Simulation summary

MgBeF4 (I41/amd); PBE0; calculated energy band gap: 11.04 eV
ZnIn2Te4 (Fd-3m); HSE06 with spin-orbit coupling; calculated energy band gap: 0.36 eV [measured: ZnIn2Te4 (β, chalcopyrite type): band gap 1.4 eV]
CsCu<sub>3</sub>Se<sub>2</sub> (C2); HSE06; calculated energy band gap: 3.08 eV
magnesium nitrate (Pa-3); HSE06; calculated energy band gap: 5.97 eV
Tl<sub>2</sub>GeSe<sub>3</sub> (P-1); HSEsol; calculated energy band gap: 1.57 eV [measured: band gap 1.7 eV (triclinic)]
CsCu<sub>2</sub>As (I4<sub>1</sub>/amd); HSE06; calculated energy band gap: 2.03 eV
NaLi3GeO4 (P21/m); PBE; calculated energy band gap: 3.85 eV
RbSnSb (P6<sub>3</sub>mc); DD-RSH-CAM with spin-orbit coupling; calculated energy band gap: 0.68 eV